When CdI2-type MgI2 is calculated with PBE+D3 (remark: doubtful; without LO-TO splitting), the highest optical phonon frequency at Γ is 259 cm-1.
We ran PET-OMAD-S (machine-learned potential) on SnSi5 (P3m1) (remark: without LO-TO splitting) and found that its highest optical phonon frequency at Γ is 474 cm-1.
When cubic perovskite KMgF3 (biaxially strained by +1% in the (110) plane) is calculated with RPBE (remark: without LO-TO splitting), the highest optical phonon frequency at Γ is 373 cm-1. In experiments on unstrained KMgF3 (cubic perovskite, Pm-3m), the highest zone-centre phonon is 498 cm⁻¹ (highest of three infrared-active f1u modes, infrared absorption).
We ran DFT (LDA) on ordered AlAs0.75Sb0.25 (Pmm2) (remark: without LO-TO splitting) and found that its highest optical phonon frequency at Γ is 380 cm-1.
We ran PET-OMat-S (machine-learned potential) on LaScO3 (P-3m1) (remark: without LO-TO splitting) and found that its highest optical phonon frequency at Γ is 609 cm-1.
When ordered Sn0.5Ge0.5S (Cm) is calculated with DFT (r2SCAN) (remark: doubtful: it relaxed to a cell whose proportions differ from the given one's by over 8%; without LO-TO splitting), the highest optical phonon frequency at Γ is 255 cm-1.
When rorisite (CaFCl) is calculated with MACE-MPA-0 (machine-learned potential) (remark: without LO-TO splitting), the highest optical phonon frequency at Γ is 329 cm-1.
When ZnSiN2 (R3m) (-0.8% biaxial strain in the (0001) plane) is calculated with PBE+D3(BJ) (remark: without LO-TO splitting), the highest optical phonon frequency at Γ is 1016 cm-1.
When TiNbO4 (I41/a) is calculated with SevenNet-0 (machine-learned potential) (remark: without LO-TO splitting), the highest optical phonon frequency at Γ is 590 cm-1.
When Li2CdGeSe4 (I-42m) is calculated with DFT (r2SCAN) (remark: without LO-TO splitting), the highest optical phonon frequency at Γ is 356 cm-1.
We ran PBE+D3(BJ) on Zn3In2S6 (P3m1) (biaxially strained by +2.4% in the (0001) plane) (remark: without LO-TO splitting) and found that its highest optical phonon frequency at Γ is 377 cm-1.
We ran DFT (PBEsol) on PdCd3 (Pm-3m) (+1.5% strain applied along the [001] axis) (remark: without LO-TO splitting) and found that its highest optical phonon frequency at Γ is 160 cm-1.
We ran DFT (PBE) on alpha-Co (remark: without LO-TO splitting) and found that its highest optical phonon frequency at Γ is 234 cm-1.
When ordered In0.5Al0.5Sb (I-42d) is calculated with PBE+D4 (remark: without LO-TO splitting), the highest optical phonon frequency at Γ is 313 cm-1.
We ran PET-OMat-S+D3(BJ) (machine-learned potential) on InB3N3P (Pmm2) (remark: without LO-TO splitting) and found that its highest optical phonon frequency at Γ is 1456 cm-1.
When NbMoN2 (P-3m1) is calculated with DFT (PBE) (remark: without LO-TO splitting), the highest optical phonon frequency at Γ is 581 cm-1.